First-principles data

We ran LDA (VWN) on Mo3Ru [P4/mmm] and found that its D(E) averaged from about 0.2 eV below to about 0.2 eV above EF is 1.193 states/eV per atom and its mean Fermi velocity ⟨vF⟩ is 3.442 10⁵ m/s.
When hexagonal Eu2PdCuP2 [P-6m2] is calculated with HISS, the D(E) averaged from about 0.2 eV below to about 0.2 eV above EF is 0.188 states/eV per atom, the DOS spin polarization near EF is 30.56 % and the largest local magnetic moment (spin contribution) is 6.949 μB.
We ran DFT (LDA) on rhombohedral Sc2SbSe [R-3m] and found that its D(E) averaged from about 0.2 eV below to about 0.2 eV above EF is 0.472 states/eV per atom, its mean Fermi velocity ⟨vF⟩ is 4.963 10⁵ m/s, its modulus of rigidity (Hill average) is 50.56 GPa, its modulus of elasticity (Hill average) is 126.7 GPa, its elastic stiffness constant C11 is 145.2 GPa and its elastic stiffness constant C12 is 41.91 GPa.
We ran DFT (LDA) on rhombohedral Zr3N2 [R-3m] (under uniaxial strain of +2.4% in the [1-100] direction) and found that its D(E) averaged from about 0.2 eV below to about 0.2 eV above EF is 0.521 states/eV per atom.